SbF3 (space group Pnma) by r2SCAN+rVV10 -> electron effective mass 2.40 m0
PtRuO4 (space group P2_1/c) by DFT-r2SCAN -> electron effective mass 0.79 m0
Mo4O11 (space group Cc) by r2SCAN+U -> electron effective mass 1.90 m0
AcFeN2 (space group P3_121) by DFT-r2SCAN -> electron effective mass 2.50 m0
CrAt2 (space group C2/m) by r2SCAN+rVV10 -> electron effective mass 0.94 m0
K2LiFeH6 (space group P-3m1) by DFT-r2SCAN -> electron effective mass 6.40 m0
C13H21NO2S2 (space group P21) by r2SCAN+rVV10 -> electron effective mass 8.30 m0
MnBr2F8 (space group P-1) by r2SCAN+rVV10 -> electron effective mass 11.00 m0
K3BiNi2O6 (space group C2/m) by r2SCAN+U -> electron effective mass 0.61 m0
LiTlTe2 (space group I-42d) by r2SCAN+rVV10 -> electron effective mass 0.24 m0
Ba3SbP (space group P21/c) by r2SCAN+rVV10 -> electron effective mass 1.10 m0
Ba2AlNbO6 (space group R-3m) by DFT-r2SCAN -> electron effective mass 1.20 m0